Formula; Space group; Case; Functional; Result
Pt₃AuO₆; Cmmm, #65; -; DFT-r2SCAN; "zz component of the Au electric-field-gradient tensor in its principal axis system 19.5 ×10²¹ V/m²; EFG asymmetry parameter η at the Au site 0.98; absolute value of the nuclear quadrupole coupling constant of gold 258 MHz; highest Au NQR frequency 148 MHz"
melt-quenched amorphous Te₀.₈₃As₀.₁₇; -; -; r²SCAN with HSE06's shift; "computed Tauc band gap 0.795 eV; refractive index (1550 nm) 4.253"
BaV2TeO8; P21/c; interstitial H, in the growth that favours it most; r²SCAN with HSE06 band edges; defect formation energy ΔHD,q (q = 0, EF = EV) 0.68 eV
Ni₄FeS₄; I4̄2m, #121; -; DFT-r2SCAN; T_Curie 529 K
Y₃ScO₆; Cmc2₁, #36; native O interstitial, in the growth that favours it most; r²SCAN with HSE06 band edges; defect formation energy ΔHD,q (q = +2, EF = EV) 0.64 eV
Ba₂WO₃F₄; Cc, #9; F-on-O antisite defect, site 4a at 0.06 0.41 0.18; r²SCAN with HSE06 band edges; "E_CBM - E(+1/0) 1.27 eV; E_CBM - E(0/-1) 0.18 eV"
Cu₃Se₂; R32, #155; -; DFT-r2SCAN; C44 15.6 GPa
alpha-quartz GeO2; P3121; F on O's site next to interstitial H; DFT-HSE06; "binding energy of the complex (Fermi level at the host's own trapped hole's level, energy released on pairing) -0.39 eV; binding energy of the complex (EF at midgap, energy released on pairing) -0.39 eV"
LaAuSnTe₃; P2₁/m, #11; 197Au nuclear gamma resonance (NGR) spectrum; r²SCAN+rVV10; "QS(Au) 0.49 mm/s; zz component of the Au electric-field-gradient tensor in its principal axis system 4.10 ×10²¹ V/m²; EFG asymmetry parameter η at the Au site 0.87"
RhIrGa2; P4/mmm; 193Ir Mössbauer spectrum; DFT-r2SCAN; "QS(Ir) -0.32 mm/s; zz component of the Ir electric-field-gradient tensor in its principal axis system -2.08 ×10²¹ V/m²; EFG asymmetry parameter η at the Ir site 0.00"
Li₄Pu₃TiS₈; C2/m, #12; -; DFT-HSE06; computed band gap 1.55 eV
LiOsF₆; R3̄, #148; -; DFT-r2SCAN; "absolute value of the nuclear quadrupole coupling constant of osmium 19.5 MHz; highest Os NQR frequency 9.78 MHz"